Within r²SCAN, Ag1 Cu2 P1 Se4 [I-42m] (temperature: 300) is found to have a lattice thermal conductivity in its best direction at 300 K by the Boltzmann equation in r2SCAN of 0.73 W/(m K), a mean lattice thermal conductivity with one isotope of each element at 300 K by the Boltzmann equation in r2SCAN of 0.66 W/(m K), a share of the heat-carrying phonons' scattering that is by four-phonon collisions at 300 K by the Boltzmann equation in r2SCAN of 27.9 %, a free path beyond which half of the heat is carried at 300 K by the Boltzmann equation in r2SCAN of 4.2 nm, a lattice thermal conductivity along a at 300 K by the Boltzmann equation in r2SCAN of 0.73 W/(m K) and a lattice thermal conductivity along b at 300 K by the Boltzmann equation in r2SCAN of 0.73 W/(m K). As1 Au1 Ba2 [R-3m] was studied in r²SCAN+rVV10, where its lattice thermal conductivity along a at 300 K by the Boltzmann equation in r2SCAN equals 1.46 W/(m K), its lattice thermal conductivity along b at 300 K by the Boltzmann equation in r2SCAN equals 1.46 W/(m K), its lattice thermal conductivity along c at 300 K by the Boltzmann equation in r2SCAN equals 1.27 W/(m K), its free path beyond which half of the heat is carried at 300 K by the Boltzmann equation in r2SCAN equals 9.9 nm, its mean lattice thermal conductivity with one isotope of each element at 300 K by the Boltzmann equation in r2SCAN equals 1.40 W/(m K) and its share of the heat-carrying phonons' scattering that is by four-phonon collisions at 300 K by the Boltzmann equation in r2SCAN equals 9.0 %. Within r²SCAN+rVV10, the (001) surface of NbGeSb [P4/nmm] is found to have a work function of 5.00 eV. Within GGA-PBEsol, Ca3 N8 Na1 Zr4 [R-3m] is found to have a resistivity at 300 K of a square wire 8 nm wide of 93.1 μΩ cm. Ca3 Cu2 Sb4 Zn2 [P-3m1] was studied in r²SCAN, where its shear modulus equals 28 GPa and its Young's modulus equals 71 GPa. Within r²SCAN, the In2 N1 Zr6(1 0 0) surface [Fm-3m] is found to have a surface energy of 1.56 J/m2. As8 Ba1 Ga2 K3 Mn6 [P-3m1] was studied in r²SCAN, where its energy of formation equals -0.66 eV/atom. Within r²SCAN, the B4 K6 Nb3 O24 Ta3(0 0 1) surface [Pm] is found to have a surface energy of 0.81 J/m2. Ta2Nb6O [I4/mmm] was studied in r²SCAN, where its volume equals 16.9 Å³/atom. Within Boltzmann equation in the hybrid HSE06, GeV(BO3)2 [R-3] (temperature: 300) (remark: without scattering by spins) is found to have a mean lattice thermal conductivity in HSE06 at 300 K of 24.8 W/(m K), a lattice thermal conductivity in its worst direction at 300 K by the Boltzmann equation in HSE06 of 16.97 W/(m K) and a ratio of the best direction's lattice thermal conductivity to the worst's at 300 K by the Boltzmann equation in HSE06 of 1.69. Within HSE, Cl2 Ti1 [P6_3/mmc] is found to have a calculated band gap of 1.30 eV. Within DD-RSH-CAM with spin-orbit coupling, As1 Ga3 S3 [Cm] is found to have a calculated excess of the least direct gap over the band gap by DD-RSH-CAM of 0.17 eV.